Calculated properties

A Zn atom (bonded to 4 O; 2.46 Å from the defect) at interstitial H (charge -1; as H on metal; nearest metals Ga at 1.6 Å, Zn at 2.3 Å, Zn at 2.5 Å, In at 3.1 Å and Ga at 3.1 Å) in a-InGaZnO4 (cooling rate 270 K/ps) was studied in r²SCAN (remark: such values missed their lab check; a learned potential made the glass; usually not the lowest form at this charge), where its ⁶⁷Zn NMR quadrupolar coupling parameter C_Q equals -25.8 MHz and its η_Q equals 0.16.